crystal & symmetry & case & method & remark & result \\
\hline
β-Ga2O3 (C2/m) with Pb on 4.17% of the Ga sites (1.6×10²¹ cm⁻³) & - & periodic array of neutral dopants, site beside 6 O, at the undoped r2SCAN lattice, site symmetry m, no spin-orbit coupling & TASK on r²SCAN geometries & not checked against measurements; another form is close in energy, and other methods may prefer it & valence-band shift ΔE_v relative to the undoped crystal, aligned at the host cores -0.010 eV; retained spectral weight at the valence band maximum (VBM) 90 %; Pb contribution to the valence band maximum 0.4 %; minority-minus-majority spin splitting of the valence band maximum (VBM) 0.046 eV \\
reactant adduct in the vapor-phase ligand-exchange step GeCl₃CH₃ + Al(CH₃)₃ → GeCl₂(CH₃)₂ + Al(CH₃)₂Cl & - & singlet state & ωB97M-V//ωB97X-D3(BJ) & not checked against measurements & relative enthalpy at 298 K (vs. separated reactants) -27.8 kJ mol⁻¹ \\
bixbyite In₂O₃ & Ia3̄ & hafnium-nitrogen pair (Hf(In)–N(O)), 0 charge state, on the indium site with 6 oxygen neighbors between 2.13 and 2.23 Å & DFT (r2SCAN) & - & O Bader charge (mean of 2 atoms, 2.3 Å from defect centre) -1.32 e; Bader atomic charge at a single O site (distance to defect centre: 2.5 Å) -1.32 e; In Bader charge (mean of 2 atoms, 2.6 Å from defect centre) 1.88 e; Bader atomic charge at a single O site (distance to defect centre: 2.6 Å) -1.32 e; Bader atomic charge at a single In site (distance to defect centre: 2.9 Å) 1.87 e; Bader atomic charge at a single O site (distance to defect centre: 3.0 Å) -1.32 e \\
a single Zn adatom on diamond(111), with one H on each top C atom & - & - & transition-state theory on r²SCAN+rVV10 & this method missed its lab check on barriers; a barrier under about 0.01 eV isn't resolved; the prefactor is assumed, and may be tenfold off; only a scale, as the barrier is under 3 kT & hop frequency per pathway in the easiest direction at 25 °C 5.7e+12 s⁻¹; hop frequency per pathway in the easiest direction at 100 °C 7.3e+12 s⁻¹; hop frequency per pathway in the easiest direction at 250 °C 1e+13 s⁻¹; hop frequency per pathway in the easiest direction at 400 °C 1.4e+13 s⁻¹ \\